crystal & space group & theory & volume [A^3/atom] \\
\hline
SrAuZn2Ga & I4mm, No. 107 & MACE-MPA-0 (machine-learned potential) & 22 \\